DFT results

At the r²SCAN+D3(BJ)-ATM level, Bi_Te in tetragonal ZnAg2GeTe4 (I-42m, tetragonal) (1 out of 16) shows a substitution energy of 1.12 eV. At the rMS-RPBEl level, Ti2WAl (P4/mmm) shows a theoretical band gap of 0.00 eV. At the DFT-LDA level, the (100) surface of CaZn3Al (I4mm) (8.3 Å film) shows a work function of 3.97 eV. At the r2SCAN meta-GGA level, Zr substituting for V (site 1 of 4) in CaV4O10 (Pm) (1 in 8) shows a substitution energy of -1.90 eV. At the DFT (PBEsol) level, orthorhombic Zn3Zr2 (1 0 0) (Fdd2, orthorhombic) (9.3 Å thick) shows a surface energy of 1.87 J/m². According to r2SCAN meta-GGA, Sn_Ga in hexagonal GaV3C2 (P6_3/mmc, hexagonal) (1 out of 8) has a lattice constant a of 2.926 Å, a lattice constant c of 17.70 Å, a mean distance from the doped site to its 12 nearest neighbours of 2.842 Å and a change in volume per atom of 1.019 %. At the PET-OMat-S (machine-learned potential) level, tetragonal Ga4Ti2Ca (I4/mmm, tetragonal) shows an energy of formation of -0.45 eV per atom. According to PET-OMAD-S (machine-learned potential), CaMgAuIn (Cmc21) (remark: without LO-TO splitting) has a top optical phonon of 236 cm⁻¹.